formula	symmetry	system	method	calculated minimum direct band gap [eV]
strontium calcium orthosilicate (SrCaSiO$_{4}$)	#63	-	EV93	4.691
Ti$_{3}$PbO$_{7}$	#11	ε_[010] = +1.5%, uniaxial	GFN1-xTB (tight binding)	1.553
MgGa2O4	Pnma	+1.12% shear strain between [100] and [010]	DFT-r2SCAN	3.873
PtLa$_{4}$O$_{8}$	#65	at 6 GPa	DFT-HSE06	3.502